Simulation summary

When the reaction SiH2SiH2* → 2 SiH2* on Si-terminated ZrSi2(021) (axes c < a < b) is calculated with harmonic transition-state theory on RPBE//rev-vdW-DF2 (remark: a much lower path may exist), the log10 kf(200 °C) in s⁻¹ is -2.3, the log10 kf(300 °C) in s⁻¹ is 0.4, the log10 kf(400 °C) in s⁻¹ is 2.3 and the log₁₀(k_−1/s⁻¹), reverse step, per site with θ = 1 for each reacting adsorbate, T = 300 °C is 2.8.

When the wet-etch reaction in which HF in water breaks the Si-Si bond of silicon modeled as a Si(OH)3-SiH2F cluster (3 further explicit waters, etchant at 1 mol/L, associative path) is calculated with ωB97M-V/C-PCM//B3LYP-D4 (remark: this method missed its lab check; the change with temperature is unreliable), the common logarithm of the transition-state theory (TST) rate per bond per second in 1 molar etchant at 80 °C is -1.3.

When an extra Ir atom in amorphous WO3 (charge +3, Fermi level at mid-gap, mean over cells' lowest sites) is calculated with DD-PBE0 on r2SCAN geometries (remark: not checked against measurements; a learned potential made the glass; the glass settled further in some cells), the solution energy relative to a free Ir atom is -8.49 eV.

We ran ωB97X-D3(BJ) on the transition state of the gas-phase oxidative addition CuCp + HCl → CuHCpCl (triplet path) and found that its interatomic distance R(Cl-H) of the cleaving bond is 1.49 Å, its Mayer bond order of the breaking Cl–H bond is 0.54, its r(Cu–Cl) for the bond being formed is 2.88 Å, its Mayer bond order of the developing copper–chlorine bond is 0.28, its r(Cu–H) for the bond being formed is 1.75 Å and its Mayer bond order of the developing copper–hydrogen bond is 0.42.

When the band of the symmetric C-H stretch of CH3 bonded to O (3 modes per cell) at the reacting site before the step O-Hf(OMe)3* + H2S → O-Hf(OMe)2(SH)* + MeOH (earlier: Hf(OMe)4 monomer binds at O-H and loses OMe as MeOH) on α-cristobalite SiO2(101) surface with 4.9 single silanol groups per nm² (1.6 nm² cell) is calculated with rev-vdW-DF2 (remark: such values missed their lab check in r2SCAN+rVV10), the intensity-weighted harmonic frequency ΣI_iω_i/ΣI_i is 2906 1/cm.

We ran rev-vdW-DF2 on the reaction AlH3(N(CH3)3)* → AlH2(N(CH3)3)* + H* on Al-terminated Al3Ta(110) precovered with 5.7 I per nm² (1.4 nm² cell) (remark: the layer rearranges into a higher form than its reference, and a lower one may exist) and found that its aluminum-hydrogen distance in the activated complex (bond being broken) is 2.47 Å, its absolute value of the transition-state imaginary frequency, frozen slab is 272 1/cm, its q_ads(TS), net Bader charge is -0.11 e and its zero-point vibrational energy correction to the forward reaction barrier is -0.07 eV.

When the aqueous oxidation of the Ge-Ge bond of GeH(OH)2-GeH3 (a cluster model of germanium) by H2SO5 (3 further explicit waters, etchant at 1 mol/L, its parts already together, multistep oxidation) is calculated with ωB97M-V/C-PCM//B3LYP-D4 (remark: this method missed its lab check; probably too high, as this functional overestimates saddles with a long O-O bond), the Gibbs energy of the third transition state relative to the separated reactants (2 Ge-O bonds form, Ge-Ge breaks and O-O breaks, 25 °C) is 110.4 kJ/mol.

When Ti on Hf's site next to interstitial H in monoclinic HfO2 [P21/c] (net spin 0 μB at charge -1 and 1 μB at charge -2, in a metastable form at charge -2) is calculated with HSE06 (remark: one charge is never the lowest (negative U); the pair isn't bound at some charges), the configuration-coordinate difference ΔQ between the q = -1 and q = -2 equilibrium geometries is 2.67 amu^½ Å and the largest atomic displacement between the -1 and -2 charge states is 0.60 Å.